[the study of a defect (r2SCAN, against HSE06's band edges)] beta-CdP2 (P43212), Si on P's site: defect's formation energy in mid-gap, under the growth that favours it = 1.18 eV
[the study of a defect (r2SCAN, against HSE06's band edges)] In4GeSe4 (Pa-3), interstitial Al: defect's formation energy in mid-gap, under the growth that favours it = 0.74 eV, interstitial's formation energy in mid-gap, from its element = 0.08 eV
[the study of a defect (r2SCAN+rVV10, against HSE06's band edges)] Ga4SnSb2Se (I-42m), Si on Sb's site: defect's formation energy in mid-gap, under the growth that favours it = 0.20 eV
[the study of a defect (r2SCAN, against HSE06's band edges)] stannite CZGeS (I4̄2m), Ta atom occupying a Cu lattice site: defect's formation energy in mid-gap, under the growth that favours it = 3.93 eV
[the study of a defect (r2SCAN, against HSE06's band edges)] cuprous thiocyanate (P6₃mc), Bi atom occupying a S lattice site: defect's formation energy in mid-gap, under the growth that favours it = 2.52 eV
[the study of a defect (r2SCAN, against HSE06's band edges)] Zn₂Ti₃O₈ (P6₃mc), Ag atom occupying a Ti lattice site: defect's formation energy in mid-gap, under the growth that favours it = 2.61 eV
[the study of a defect (r2SCAN, against HSE06's band edges)] ordered Sc₀.₂₅Ga₀.₇₅N (Cm), Li in an interstitial position: defect's formation energy in mid-gap, under the growth that favours it = 0.06 eV, interstitial's formation energy in mid-gap, from its element = -0.48 eV
[the study of a defect (r2SCAN+rVV10, against HSE06's band edges)] titanium trisulphide (P2₁/m), Li in an interstitial position: defect's formation energy in mid-gap, under the growth that favours it = 0.74 eV, interstitial's formation energy in mid-gap, from its element = -1.64 eV
[the study of a defect (r2SCAN, against HSE06's band edges, with one trapped carrier's self-interaction removed)] silicon(IV) oxide (Cm), Al atom occupying a Si lattice site: defect's formation energy in mid-gap, under the growth that favours it = 0.84 eV
[the study of a defect (r2SCAN, against HSE06's band edges)] CdZn3Se4 (P-43m), interstitial Ni: defect's formation energy in mid-gap, under the growth that favours it = 1.63 eV, interstitial's formation energy in mid-gap, from its element = 1.63 eV
[the study of a defect (r2SCAN, against HSE06's band edges, with one trapped carrier's self-interaction removed)] corundum-type Mg₄Ta₂O₉, Na in an interstitial position: defect's formation energy in mid-gap, under the growth that favours it = 0.66 eV, interstitial's formation energy in mid-gap, from its element = -0.23 eV
[the study of a defect (r2SCAN+rVV10, against HSE06's band edges)] α-diarsenic tritelluride, C in an interstitial position: defect's formation energy in mid-gap, under the growth that favours it = 3.64 eV, interstitial's formation energy in mid-gap, from its element = 3.64 eV
[the study of a defect (r2SCAN, against HSE06's band edges)] ordered In₀.₇₅Ga₀.₂₅P (P4̄3m), Cr atom occupying a Ga lattice site: defect's formation energy in mid-gap, under the growth that favours it = 1.50 eV
[the study of a defect (r2SCAN+rVV10, against HSE06's band edges)] Ag2SnSe3 (Cc), interstitial N: defect's formation energy in mid-gap, under the growth that favours it = 3.71 eV, interstitial's formation energy in mid-gap, from its element = 2.68 eV
[the study of a defect (r2SCAN+rVV10, against HSE06's band edges)] Sn₃WO₆ (C2/c), Ni in an interstitial position: defect's formation energy in mid-gap, under the growth that favours it = 1.17 eV, interstitial's formation energy in mid-gap, from its element = 0.67 eV
[the study of a defect (r2SCAN, against HSE06's band edges, with one trapped carrier's self-interaction removed)] tetragonal silver indium disulfide, Cu atom occupying an Ag lattice site: defect's formation energy in mid-gap, under the growth that favours it = 0.12 eV
[the study of a defect (r2SCAN, against HSE06's band edges, with one trapped carrier's self-interaction removed)] AgZn₃GaS₅ (P1), P atom occupying a S lattice site: defect's formation energy in mid-gap, under the growth that favours it = 0.77 eV
[the study of a defect (r2SCAN, against HSE06's band edges)] kyanite (Al₂SiO₅), Zn in an interstitial position: defect's formation energy in mid-gap, under the growth that favours it = 3.62 eV, interstitial's formation energy in mid-gap, from its element = 3.62 eV
[the study of a defect (r2SCAN, against HSE06's band edges)] 8H-carborundum, Cu in an interstitial position: defect's formation energy in mid-gap, under the growth that favours it = 4.49 eV, interstitial's formation energy in mid-gap, from its element = 4.49 eV
[the study of a defect (r2SCAN+rVV10, against HSE06's band edges)] CdSnSbP (Cc), Si atom occupying a Sb lattice site: defect's formation energy in mid-gap, under the growth that favours it = 1.45 eV
[the study of a defect (r2SCAN+rVV10, against HSE06's band edges)] ordered InSb₀.₁₂₅As₀.₈₇₅ (F4̄3m), Al in an interstitial position: defect's formation energy in mid-gap, under the growth that favours it = 1.61 eV, interstitial's formation energy in mid-gap, from its element = 1.11 eV
[the study of a defect (r2SCAN, against HSE06's band edges)] magnesium boronitride (P6₃/mmc), Ga in an interstitial position: defect's formation energy in mid-gap, under the growth that favours it = 2.32 eV, interstitial's formation energy in mid-gap, from its element = 2.32 eV
[the study of a defect (r2SCAN, against HSE06's band edges)] rock-salt zinc monoxide (Fm3̄m), Cl atom occupying an O lattice site: defect's formation energy in mid-gap, under the growth that favours it = 1.03 eV
[the study of a defect (r2SCAN+rVV10, against HSE06's band edges)] Cd₃Se₂S (Cc), Cl atom occupying a Se lattice site: defect's formation energy in mid-gap, under the growth that favours it = -0.14 eV